Computed values

Within r²SCAN ΔSCF on r²SCAN+rVV10 geometries, a surface Zr atom (bonded to 5 O, and to C of the adsorbate; 0.9 Å below the adsorbate-free surface's top heavy atom) beside the adsorbed product of the step ZnEt* → Zn* + Et* (earlier: ZnEt2 dissociates at its bond to Et) on bare monoclinic-phase ZrO<sub>2</sub> (-111) substrate (surface concentration Γ = 0.75 nm⁻²) (remark: its lab check passed, but had no case like this; the product may have lower forms; less sure for a transition metal in a compound) is found to have a Zr 3d5/2 BE shift from the substrate signal of -0.07 eV, a Zr 3d5/2 initial-state shift vs. the substrate line of -0.13 eV and a final-state term of ΔE<sub>B</sub>(Zr 3d5/2) relative to the substrate peak of 0.06 eV.